Computed values

Compound & Case & Method & Remark & Mean out-of-plane polar cation-anion offset in the bulk [Å] \\
\hline
short-circuited Ni(001)/PbZr₀.₅Ti₀.₅O₃(001)/Ni(001) capacitor with a tetragonal P4mm film & 17 cation planes, PbO-terminated, ordered alloy, fcc Ni strained to the film, single domain & r2SCAN+rVV10 & not checked against measurements & 0.42 \\
(001)-oriented polar orthorhombic Hf₀.₅Zr₀.₅O₂ (space group Pca2_1) between short-circuited (110)-oriented molybdenum electrodes & 8-cation-plane ordered-alloy film, bcc Mo electrodes strained to the film's in-plane lattice, abrupt monodomain model, P referenced to cubic fluorite, top electrode's interfacial plane replaced by Pt, polarization directed toward the top interface & r2SCAN+rVV10 & not checked against measurements & 0.29 \\
a shorted capacitor of wurtzite Zn0.67Mg0.33O (0001) between W-ended WN(0001) electrodes & 8 cation planes thick, ordered alloy with zigzag chains of the rarer cation, NiAs-type WN strained to fit the film, single domain & r2SCAN+rVV10 & not checked against measurements & 0.61 \\
a shorted capacitor of polar (Pca21) Hf0.5Zr0.5O2 (001) between Ti-ended TiN(111) electrodes & 8 cation planes thick, ordered alloy, rock-salt TiN strained to fit the film, abrupt single-domain model, polarization counted from cubic fluorite, with V in place of all the outermost cations and 1/2 O added for each outermost cation at its top interface, polarized away from the top interface & r2SCAN+rVV10 & not checked against measurements & 0.29 \\